DFT results

CaMgSn2O6 (space group #146)
functional: r²SCAN
cell volume per atom: 12 Å^3/atom

ZrTi2Pt3Si3 (space group #156), -1% biaxial strain parallel to (0001)
functional: PBEsol
cell volume per atom: 17 Å^3/atom